Simulation summary

Q: What does DFT (r2SCAN) give for tetragonal ordered Ga0.75Al0.25Sb [P-4m2]?
A: The atomic volume is 29 Å³ per atom.